Calculations on the point defect Fe$_\text{Cd}$ in wurtzite CdSe with r2SCAN+rVV10 with HSE06 band edges (remark: this method missed its lab check on levels) yield a ZPL energy for hole capture by the 0 charge state of 0.83 eV, a reorganisation energy λ for hole capture by a centre of charge 0 of 0.20 eV, an average vibrational quantum for hole capture by a center of charge 0 of 23 meV, a S (Huang–Rhys, lower bound) for h⁺ capture at q = 0 of 8.8, a classical hole capture barrier from the configuration coordinate diagram (initial charge 0) of 0.48 eV and a luminescence band width at 300 K for capture of a hole by the defect with charge 0 of 0.25 eV.

With r2SCAN with HSE06 band edges, we obtain for the point defect Sn$_\text{Zr}$ in tetragonal ZrO$_{2}$ a ZPL energy for hole capture by the -2 charge state of 4.12 eV, a reorganisation energy λ for hole capture by a centre of charge -2 of 1.11 eV, an average vibrational quantum for hole capture by a center of charge -2 of 53 meV, a S (Huang–Rhys, lower bound) for h⁺ capture at q = -2 of 21.1, a classical hole capture barrier from the configuration coordinate diagram (initial charge -2) of 2.05 eV and a luminescence band width at 300 K for capture of a hole by the defect with charge -2 of 0.65 eV.

Calculations on interstitial Zn in Dy2O3 (Ia-3) with r2SCAN with HSE06 band edges (remark: a lower state may be missing) yield a ZPL energy for hole capture by the 0 charge state of 3.91 eV, a reorganisation energy λ for hole capture by a centre of charge 0 of 1.26 eV, an average vibrational quantum for hole capture by a center of charge 0 of 50 meV, a S (Huang–Rhys, lower bound) for h⁺ capture at q = 0 of 24.9, a classical hole capture barrier from the configuration coordinate diagram (initial charge 0) of 1.40 eV and a luminescence band width at 300 K for capture of a hole by the defect with charge 0 of 0.68 eV.

With r2SCAN with HSE06 band edges, we obtain for the point defect Ir$_\text{Hf}$ in ferroelectric orthorhombic HfO$_{2}$ a ZPL energy for electron capture by the 0 charge state of 3.46 eV, a Franck–Condon shift for electron capture at charge 0 of 0.90 eV, a ⟨ħω⟩ (e⁻ capture, initial q = 0) of 66 meV, a lower bound on the Huang–Rhys factor S for electron capture in charge state 0 of 13.8, a classical electron capture barrier for charge state 0 of 1.81 eV and a PL band width W(300 K) for electron capture by the 0 state of 0.62 eV.

With r2SCAN with HSE06 band edges, we obtain for the point defect C$_\text{Ga}$ in CuAu-I Ga$_{0.5}$Al$_{0.5}$As (ordered alloy) (remark: this method missed its lab check on levels) a ZPL energy for hole capture by the 0 charge state of 1.13 eV, a reorganisation energy λ for hole capture by a centre of charge 0 of 0.13 eV, an average vibrational quantum for hole capture by a center of charge 0 of 31 meV, a S (Huang–Rhys, lower bound) for h⁺ capture at q = 0 of 4.3, a classical hole capture barrier from the configuration coordinate diagram (initial charge 0) of 1.86 eV and a luminescence band width at 300 K for capture of a hole by the defect with charge 0 of 0.21 eV.

Calculations on the point defect Cl$_\text{Si}$ in diamond cubic Si (Fd$\bar{3}$m) with r2SCAN with HSE06 band edges yield a ZPL energy for hole capture by the 0 charge state of 0.80 eV.

Calculations on interstitial Mo in zinc-blende AlP (F-43m) with DD-RSH-CAM (remark: a lower state may be missing; this method missed its lab check on levels) yield a ZPL energy for hole capture by the 0 charge state of 1.38 eV, a reorganisation energy λ for hole capture by a centre of charge 0 of 0.20 eV, an average vibrational quantum for hole capture by a center of charge 0 of 47 meV, a S (Huang–Rhys, lower bound) for h⁺ capture at q = 0 of 4.3, a classical hole capture barrier from the configuration coordinate diagram (initial charge 0) of 1.75 eV and a luminescence peak if a centre of charge 0 captures a hole radiatively of 1.18 eV.

With r2SCAN with HSE06 band edges + a polaron self-interaction correction, we obtain for the point defect Ga$_\text{Y}$ in monoclinic YAl$_{3}$N$_{4}$ (Cm) (ordered alloy) (remark: a charge may not be stable) a ZPL energy for electron capture by the +1 charge state of 3.21 eV, a Franck–Condon shift for electron capture at charge +1 of 0.73 eV, a ⟨ħω⟩ (e⁻ capture, initial q = +1) of 66 meV, a lower bound on the Huang–Rhys factor S for electron capture in charge state +1 of 11.1, a classical electron capture barrier for charge state +1 of 2.10 eV and a PL band width W(300 K) for electron capture by the +1 state of 0.56 eV.

With DD-RSH-CAM, we obtain for the point defect Fe$_\text{Al}$ in α-Al$_{2}$O$_{3}$ (R$\bar{3}$c) (remark: this method missed its lab check on levels) a ZPL energy for hole capture by the -1 charge state of 5.83 eV, a reorganisation energy λ for hole capture by a centre of charge -1 of 1.25 eV, an average vibrational quantum for hole capture by a center of charge -1 of 90 meV, a S (Huang–Rhys, lower bound) for h⁺ capture at q = -1 of 13.8, a classical hole capture barrier from the configuration coordinate diagram (initial charge -1) of 4.23 eV and a luminescence peak if a centre of charge -1 captures a hole radiatively of 4.59 eV.

With HSE06, we obtain for the point defect Mo$_\text{i}$ in hexagonal La$_{2}$O$_{3}$ (remark: a lower state may be missing; this method missed its lab check on levels) a ZPL energy for electron capture by the +4 charge state of 3.07 eV, a Franck–Condon shift for electron capture at charge +4 of 2.49 eV, a ⟨ħω⟩ (e⁻ capture, initial q = +4) of 36 meV, a lower bound on the Huang–Rhys factor S for electron capture in charge state +4 of 69.0 and a classical electron capture barrier for charge state +4 of 0.03 eV.

Calculations on the point defect Na$_\text{In}$ in bixbyite In$_{2}$O$_{3}$ (Ia$\bar{3}$) (Wyckoff position 24d, coordinated by 6 O at an average distance of 2.19 Å) with DD-RSH-CAM yield a ZPL energy for hole capture by the 0 charge state of 2.25 eV, a reorganisation energy λ for hole capture by a centre of charge 0 of 1.71 eV, an average vibrational quantum for hole capture by a center of charge 0 of 80 meV, a S (Huang–Rhys, lower bound) for h⁺ capture at q = 0 of 21.3 and a classical hole capture barrier from the configuration coordinate diagram (initial charge 0) of 0.04 eV.

Calculations on the point defect Li$_\text{Ca}$ in fluorite CaF$_{2}$ with DD-RSH-CAM (remark: this method missed its lab check on levels) yield a ZPL energy for electron capture by the 0 charge state of 9.22 eV, a Franck–Condon shift for electron capture at charge 0 of 3.96 eV, a ⟨ħω⟩ (e⁻ capture, initial q = 0) of 48 meV, a lower bound on the Huang–Rhys factor S for electron capture in charge state 0 of 83.1, a classical electron capture barrier for charge state 0 of 1.75 eV and an emission peak energy for radiative electron capture in charge state 0 of 5.26 eV.